DFT results

Within r2SCAN, an In dangling-bond defect (two In–P back bonds, one In–O) in the interfacial region of Al<sub>2</sub>O<sub>3</sub> on In-terminated InP(001) (0.5 Å into the InP from interface 1, the upper cation-terminated (001) face of InP against Al2O3, total charge 0, reaction: In-H → bare In + H on a nearby anion) (remark: one path at one site in one model; only H's modes are counted; not checked against measurements) is found to have a ZPE(TS) − ZPE(initial state), H isotope of -0.046 eV, a zero-point energy correction to the forward activation energy, with deuterium of -0.032 eV, a change in reverse barrier height due to zero-point energy, H case of -0.171 eV, a ZPE(transition state) − ZPE(final state) for deuterium of -0.121 eV, a ΔE<sub>ZPE</sub> (reaction, H) of 0.125 eV and a ΔE<sub>ZPE</sub> (reaction, D) of 0.088 eV.

Within r2SCAN, an N vacancy close to the Si<sub>3</sub>N<sub>4</sub>/Al<sub>0.25</sub>Ga<sub>0.75</sub>N interface for the two polar orientations of Al<sub>0.25</sub>Ga<sub>0.75</sub>N (2.3 Å into the amorphous Si3N4 from interface 2, the N face, (000-1), of Al0.25Ga0.75N against Si3N4, total charge +2, reaction: H in the N vacancy → the vacancy + H on a nearby anion) (remark: one path at one site in one model; only H's modes are counted; not checked against measurements) is found to have a ZPE(TS) − ZPE(initial state), H isotope of -0.073 eV, a zero-point energy correction to the forward activation energy, with deuterium of -0.052 eV, a change in reverse barrier height due to zero-point energy, H case of -0.152 eV, a ZPE(transition state) − ZPE(final state) for deuterium of -0.107 eV, a ΔE<sub>ZPE</sub> (reaction, H) of 0.078 eV and a ΔE<sub>ZPE</sub> (reaction, D) of 0.055 eV.

Within r2SCAN, an O vacancy in the near-interface region of La-doped HfO<sub>2</sub>/SiO<sub>2</sub> on Si(001) (1.0 Å into the amorphous HfO2 from interface 2, the first interface of SiO2 with HfO2, total charge 0, reaction: the O vacancy + H2 → 2 H on its cations) (remark: one path at one site in one model; only H's modes are counted; not checked against measurements) is found to have a ZPE(TS) − ZPE(initial state), H isotope of -0.091 eV, a zero-point energy correction to the forward activation energy, with deuterium of -0.064 eV, a change in reverse barrier height due to zero-point energy, H case of -0.105 eV, a ZPE(transition state) − ZPE(final state) for deuterium of -0.074 eV, a ΔE<sub>ZPE</sub> (reaction, H) of 0.014 eV and a ΔE<sub>ZPE</sub> (reaction, D) of 0.010 eV.

Within rev-vdW-DF2, the reaction Mo(CH2CHCH2)Cp(CO)2* → MoCp(CO)2* + CH2CHCH2* on Mo(111) (remark: the barrier may be far too high, as the path may not begin at the reactant's lowest pose) is found to have a ZPE correction to E<sub>a</sub>,fwd of -0.05 eV.

a near-interface Ga dangling bond backed by three N, SiO<sub>2</sub> on the polar faces of GaN (0.7 Å into the GaN from interface 1, the Ga face, (0001), of GaN against SiO2, total charge 0, reaction: among the atoms of Ga-H + H′2, a step that breaks Ga-O, Ga-H and H-H and forms Ga-H and H-H) was studied in r2SCAN (remark: one path at one site in one model; a more direct path may be much lower; the products have a lower arrangement; only H's modes are counted, with one too many at the saddle; not checked against measurements), where its ZPE(TS) − ZPE(initial state), H isotope equals -0.005 eV, its zero-point energy correction to the forward activation energy, with deuterium equals -0.003 eV, its change in reverse barrier height due to zero-point energy, H case equals -0.056 eV, its ZPE(transition state) − ZPE(final state) for deuterium equals -0.040 eV, its ΔE<sub>ZPE</sub> (reaction, H) equals 0.052 eV and its ΔE<sub>ZPE</sub> (reaction, D) equals 0.037 eV.

a near-interface Hf-O bond (regular, non-defective) in the HfO<sub>2</sub>/Ge(001) stack (1.8 Å into the amorphous HfO2 from interface 1, the upper (001) face of Ge against HfO2, total charge 0, reaction: among the atoms of Hf-O + H2O, a step that breaks Ge-Ge, O-Hf, O-Hf, Hf-O and O-H and forms Ge-O, Hf-O, Hf-O and O-H) was studied in r2SCAN (remark: one path at one site in one model; a more direct path may be much lower; an end point may not be fully relaxed; the path dips below its start; r2SCAN's zero-point terms may not suit the hybrids; only H's modes are counted, with one too many at the saddle; not checked against measurements), where its ZPE(TS) − ZPE(initial state), H isotope equals -0.105 eV, its zero-point energy correction to the forward activation energy, with deuterium equals -0.074 eV, its change in reverse barrier height due to zero-point energy, H case equals -0.071 eV, its ZPE(transition state) − ZPE(final state) for deuterium equals -0.050 eV, its ΔE<sub>ZPE</sub> (reaction, H) equals -0.034 eV and its ΔE<sub>ZPE</sub> (reaction, D) equals -0.024 eV.

a Si dangling bond backed by three C near the nitrided SiO<sub>2</sub>/4H-SiC interface on the polar faces (0.7 Å into the 4H-SiC from interface 1, the Si face, (0001), of 4H-SiC against nitrided SiO2, total charge 0, reaction: Si• + H2S → Si-SH + H) was studied in r2SCAN (remark: one path at one site in one model; the bonds that change differ from those named; the end was held apart, and is no minimum; a doubtful saddle; no saddle lies above both ends; only H's modes are counted; not checked against measurements), where its ZPE(TS) − ZPE(initial state), H isotope equals -0.134 eV, its zero-point energy correction to the forward activation energy, with deuterium equals -0.095 eV, its change in reverse barrier height due to zero-point energy, H case equals 0.000 eV, its ZPE(transition state) − ZPE(final state) for deuterium equals 0.000 eV, its ΔE<sub>ZPE</sub> (reaction, H) equals -0.134 eV and its ΔE<sub>ZPE</sub> (reaction, D) equals -0.095 eV.

A Si dangling bond (backed by three Si, a centre of the Pb family) near the interface of interface between SiO<sub>2</sub> and Si(001) in model 3 (0.9 Å into the Si from interface 1, total charge 0, reaction: Si-H + H2O → Si-OH + H2) was studied in r2SCAN (remark: one path at one site in one model; the reactants have a lower arrangement; only H's modes are counted; not checked against measurements), where its ZPE(TS) − ZPE(initial state), H isotope equals -0.160 eV, its zero-point energy correction to the forward activation energy, with deuterium equals -0.113 eV, its change in reverse barrier height due to zero-point energy, H case equals -0.022 eV, its ZPE(transition state) − ZPE(final state) for deuterium equals -0.016 eV, its ΔE<sub>ZPE</sub> (reaction, H) equals -0.138 eV and its ΔE<sub>ZPE</sub> (reaction, D) equals -0.097 eV.

an O vacancy near the interface of amorphous SiO2 on β-Ga2O3(-201) (6.1 Å into the β-Ga2O3 from interface 1, total charge 0, reaction: the O vacancy + H2 → 2 H on its cations) was studied in r2SCAN (remark: one path at one site in one model; the H2 is bound to the site; the start is hardly a minimum; only H's modes are counted, with one too many at the saddle; not checked against measurements), where its ZPE(TS) − ZPE(initial state), H isotope equals -0.030 eV, its zero-point energy correction to the forward activation energy, with deuterium equals -0.021 eV, its change in reverse barrier height due to zero-point energy, H case equals -0.026 eV, its ZPE(transition state) − ZPE(final state) for deuterium equals -0.019 eV, its ΔE<sub>ZPE</sub> (reaction, H) equals -0.004 eV and its ΔE<sub>ZPE</sub> (reaction, D) equals -0.003 eV.

Within r2SCAN, dangling bond on a germanium atom with two Ge and one O nearest neighbors, in the vicinity of the SiO<sub>2</sub>/Ge(001) interface (0.6 Å into the Ge from interface 1, total charge 0, reaction: Ge• + HCl → Ge-Cl + H) (remark: one path at one site in one model; a route with other bond changes is lower; the released atom ends up bonded, not free; an end point may not be fully relaxed; may include a change elsewhere in the stack; more than one step, with one saddle converged; the path dips below its start; only H's modes are counted; not checked against measurements) is found to have a ZPE(TS) − ZPE(initial state), H isotope of -0.128 eV, a zero-point energy correction to the forward activation energy, with deuterium of -0.090 eV, a change in reverse barrier height due to zero-point energy, H case of -0.108 eV, a ZPE(transition state) − ZPE(final state) for deuterium of -0.077 eV, a ΔE<sub>ZPE</sub> (reaction, H) of -0.020 eV and a ΔE<sub>ZPE</sub> (reaction, D) of -0.014 eV.

an As dangling bond (backed by three Ga) near the interface of HfO2 on GaAs(110) (1.2 Å into the GaAs from interface 2, the lower (110) face of GaAs against HfO2, total charge +1, reaction: As-H → bare As + H in a nearby bond) was studied in r2SCAN (remark: one path at one site in one model; the bonds that change differ from those named; a carrier stays in the bands, so the reacting atoms have another charge; only H's modes are counted; not checked against measurements), where its ZPE(TS) − ZPE(initial state), H isotope equals -0.106 eV, its zero-point energy correction to the forward activation energy, with deuterium equals -0.075 eV, its change in reverse barrier height due to zero-point energy, H case equals -0.104 eV, its ZPE(transition state) − ZPE(final state) for deuterium equals -0.074 eV, its ΔE<sub>ZPE</sub> (reaction, H) equals -0.002 eV and its ΔE<sub>ZPE</sub> (reaction, D) equals -0.002 eV.

Within r2SCAN, an ordinary O atom close to the interface between HfO<sub>2</sub> and the underlying Si(001) (1.2 Å into the amorphous HfO2 from interface 2, the lower (001) face of Si against HfO2, total charge +1, reaction: H in a bond of the channel → H on the interface's O) (remark: one path at one site in one model; the reactants have a lower arrangement; only H's modes are counted; not checked against measurements) is found to have a ZPE(TS) − ZPE(initial state), H isotope of -0.084 eV, a zero-point energy correction to the forward activation energy, with deuterium of -0.059 eV, a change in reverse barrier height due to zero-point energy, H case of -0.187 eV, a ZPE(transition state) − ZPE(final state) for deuterium of -0.132 eV, a ΔE<sub>ZPE</sub> (reaction, H) of 0.103 eV and a ΔE<sub>ZPE</sub> (reaction, D) of 0.073 eV.

an AsGaIn≡As• centre near the interface of Al<sub>2</sub>O<sub>3</sub> on As-terminated In<sub>0.5</sub>Ga<sub>0.5</sub>As(001) (1.4 Å into the In0.5Ga0.5As from interface 2, the lower As-terminated (001) face of In0.5Ga0.5As against Al2O3, total charge -1, reaction: As-H → H in one of that atom's back bonds) was studied in r2SCAN (remark: one path at one site in one model; an end point may not be fully relaxed; only H's modes are counted; not checked against measurements), where its ZPE(TS) − ZPE(initial state), H isotope equals -0.051 eV, its zero-point energy correction to the forward activation energy, with deuterium equals -0.036 eV, its change in reverse barrier height due to zero-point energy, H case equals 0.006 eV, its ZPE(transition state) − ZPE(final state) for deuterium equals 0.004 eV, its ΔE<sub>ZPE</sub> (reaction, H) equals -0.056 eV and its ΔE<sub>ZPE</sub> (reaction, D) equals -0.040 eV.

Within r2SCAN, vacant O site near the boundary between Al<sub>2</sub>O<sub>3</sub> and Al<sub>0.25</sub>Ga<sub>0.75</sub>N(0001) (1.7 Å into the amorphous Al2O3 from interface 2, the N face, (000-1), of Al0.25Ga0.75N against Al2O3, total charge +1, reaction: H in the O vacancy → the vacancy + H on a nearby anion) (remark: one path at one site in one model; a higher saddle may be missing; the products have a lower arrangement; only H's modes are counted, with one too many at the saddle; not checked against measurements) is found to have a ZPE(TS) − ZPE(initial state), H isotope of 0.089 eV, a zero-point energy correction to the forward activation energy, with deuterium of 0.063 eV, a change in reverse barrier height due to zero-point energy, H case of -0.028 eV, a ZPE(transition state) − ZPE(final state) for deuterium of -0.020 eV, a ΔE<sub>ZPE</sub> (reaction, H) of 0.118 eV and a ΔE<sub>ZPE</sub> (reaction, D) of 0.083 eV.

near-interface regular Si–O bond, a-HfO<sub>2</sub> on a-SiO<sub>2</sub> (1.3 Å into the amorphous SiO2 from interface 1, total charge 0, reaction: among the atoms of Si-O + NH3, a step that breaks Hf-O, Hf-O, Si-O, Si-N and N-H and forms Si-N and O-H) was studied in r2SCAN (remark: one path at one site in one model; a more direct path may be much lower; may include a change elsewhere in the stack; only H's modes are counted; not checked against measurements), where its ZPE(TS) − ZPE(initial state), H isotope equals -0.142 eV, its zero-point energy correction to the forward activation energy, with deuterium equals -0.100 eV, its change in reverse barrier height due to zero-point energy, H case equals -0.103 eV, its ZPE(transition state) − ZPE(final state) for deuterium equals -0.073 eV, its ΔE<sub>ZPE</sub> (reaction, H) equals -0.039 eV and its ΔE<sub>ZPE</sub> (reaction, D) equals -0.027 eV.

Within r2SCAN, an O vacancy near the SiO<sub>2</sub>/strained-Si<sub>0.75</sub>Ge<sub>0.25</sub>(001) interface, strain set by Si (0.9 Å into the Si0.75Ge0.25 from interface 1, total charge 0, reaction: Si-Si + HCl → Si-Cl + H-Si) (remark: one path at one site in one model; an end point may not be fully relaxed; more than one step, with one saddle converged; only H's modes are counted; not checked against measurements) is found to have a ZPE(TS) − ZPE(initial state), H isotope of -0.098 eV, a zero-point energy correction to the forward activation energy, with deuterium of -0.069 eV, a change in reverse barrier height due to zero-point energy, H case of -0.104 eV, a ZPE(transition state) − ZPE(final state) for deuterium of -0.073 eV, a ΔE<sub>ZPE</sub> (reaction, H) of 0.006 eV and a ΔE<sub>ZPE</sub> (reaction, D) of 0.004 eV.

Within r²SCAN+rVV10, a near-interface O dangling bond back-bonded to two Al for amorphous Al<sub>2</sub>O<sub>3</sub> on monolayer MoS<sub>2</sub> (1.7 Å into the amorphous Al2O3 from interface 1, total charge 0, reaction: O-H + H′2 → O-H′ + HH′) (remark: one path at one site in one model; an end point may not be fully relaxed; more than one step, with one saddle converged; the path dips below its start; only H's modes are counted; not checked against measurements) is found to have a ZPE(TS) − ZPE(initial state), H isotope of -0.099 eV, a zero-point energy correction to the forward activation energy, with deuterium of -0.070 eV, a change in reverse barrier height due to zero-point energy, H case of -0.070 eV, a ZPE(transition state) − ZPE(final state) for deuterium of -0.050 eV, a ΔE<sub>ZPE</sub> (reaction, H) of -0.029 eV and a ΔE<sub>ZPE</sub> (reaction, D) of -0.020 eV.

a non-defective O atom near the interface of amorphous Al<sub>2</sub>O<sub>3</sub> on SnO(001) (2.6 Å into the amorphous Al2O3 from interface 2, total charge +1, reaction: O-H → H on another O, sought towards the channel's middle) was studied in r²SCAN+rVV10 (remark: one path at one site in one model; only H's modes are counted, with one too many at the saddle; not checked against measurements), where its ZPE(TS) − ZPE(initial state), H isotope equals -0.093 eV, its zero-point energy correction to the forward activation energy, with deuterium equals -0.066 eV, its change in reverse barrier height due to zero-point energy, H case equals -0.079 eV, its ZPE(transition state) − ZPE(final state) for deuterium equals -0.056 eV, its ΔE<sub>ZPE</sub> (reaction, H) equals -0.014 eV and its ΔE<sub>ZPE</sub> (reaction, D) equals -0.010 eV.